We ran r2SCAN on HSE06 geometries on F_i-O_i in Si (charge 0, spin 1/2, about Cs symmetry, nucleus: Si with 4 Si at 2.31 to 2.36 Å, 2.31 Å from the atom with the most spin, mean of 2 alike) (remark: this charge is never the stable one; the isotropic part lacks core polarization) and found that its Si-29 contact hyperfine constant is -39.8 MHz and its axial spin-dipolar term b of the ²⁹Si A-tensor (A∥ = a_iso + 2b) is -0.31 MHz.